{"formula": "reaction Ru(PhEt)(chd)* → Ru(cyclo[CH2CHCHCHCHCH])(PhEt)* + H* on Ru(0001) precovered with 5.0 O per nm²", "case": "1.59 nm² cell, PhEt: ethylbenzene, chd: 1,3-cyclohexadiene", "xc": "RPBE//rev-vdW-DF2", "remark": "the reactant is unbound in this method, so this means little", "forward barrier Ea,fwd, referenced to the adsorbed reactant [eV]": 1.01}
{"formula": "the reaction SiOC(CH3)(CHC(CH3)(O))* → acac* + Si* on Mo(111)", "case": "acac: acetylacetonate", "xc": "RPBE//rev-vdW-DF2", "remark": "the barrier may be too low, as DFT didn't follow the whole path", "forward barrier Ea,fwd, referenced to the adsorbed reactant [eV]": 0.27}
{"formula": "the reaction CH2CH* → C2H2* + H* on Ir(111)", "xc": "RPBE//rev-vdW-DF2", "forward barrier Ea,fwd, referenced to the adsorbed reactant [eV]": 0.38}
{"formula": "the reaction CCHCHCCHC* → CCHCHC* + CHC* on Rh(111) precovered with 4.0 N per nm²", "case": "1.01 nm² cell", "xc": "r2SCAN+rVV10//rev-vdW-DF2", "remark": "the same calculation in rev-vdW-DF2 missed its lab check on clean surfaces' barriers; the layer rearranges into a higher form than its reference, and a lower one may exist; the slab's lower magnetic state isn't used", "forward barrier Ea,fwd, referenced to the adsorbed reactant [eV]": 1.72}